DFT results

r2SCAN run on Y₄PtCu₃ in Pmm2 finished: a = 3.771 Å, length of lattice vector b = 4.458 Å, cell length c = 10.34 Å, crystallographic density Dx = 7.080 g/cc, average nearest-neighbour interatomic distance = 2.796 Å, average nearest-neighbor distance around Y (CN = 7) = 2.964 Å
LDA run on Mg₃Hg₂ZnTe₆ in P3m1, neutral V_Mg center (site 3 of 3), supercell of 36 atoms finished: computed energy gap between occupied and unoccupied states = 0.000 eV